| crystal | space group | system | method | remark | result |
|---|---|---|---|---|---|
| TaW2Mo4 | #107 | - | PET-MAD-S 1.6 (machine-learned potential) | - | V/N 16 Å³/atom |
| In3Ga2N2Sb3 | #5 | - | CAM-B3LYP | doubtful: the step to a band edge, which was taken from another method's bands, may not hold here | calculated VBM–CBM gap 1.8 eV |
| Mg3HgSe4 | #215 | substitutional S on the Se site, 1 in every 16 substituted | r2SCAN+rVV10 | doubtful: it includes the strain energy of another functional's geometry | substitution energy -0.4 eV |
| Zr6FeSi2 | P31m | Zn substituting for Si, 1 in 6 | HSE06 | - | substitution energy 1.7 eV |
| MgSc2Ru4Al | #123 | neutral vacant Mg site, vs. pure elements, 32 atoms/cell | r²SCAN | - | formation energy E_f 3.4 eV |
| V5Mo3 | #123 | substitutional W on the Mo site (site 2 of 2), 1 in every 12 substituted | HSE06 | - | near-Fermi-level density of states (DOS, window half-width ≈ 0.4 eV) 0.888 states/eV per atom |
| Ru2CoCuAl2 | P4/mmm | - | MACE-MPA-0 (machine-learned potential) | - | V/N 13 Å³/atom |
| BaSrRu2O6 | #121 | substitutional Nb on the Ru site, 1 in every 6 substituted | MACE-MPA-0 (machine-learned potential) | - | substitution energy -6.3 eV |